First-principles data

compound	symmetry	theory	calculated bandgap [eV]
Ba$_{2}$CdAs$_{2}$	Cmc2$_{1}$	DFT-r2SCAN	0.78